ωB97M-V//r²SCAN+rVV10 run on monoclinic HfO2(-111) hydroxylated to 2.3 OH/nm² at terminal sites and 2.3 OH/nm² at bridging sites, tricarbonyl(trimethylenemethane)ruthenium adsorbed on a full inhibitor layer of (dimethylamino)trimethylsilane (bound by SiMe3(NMe2) + H* → SiC3H9* + C2H7N; 3.1 per nm²), 1.31 nm² periodic slab model (remark: not checked against measurements) finished: molecular adsorption energy (negative if bound) = -0.49 eV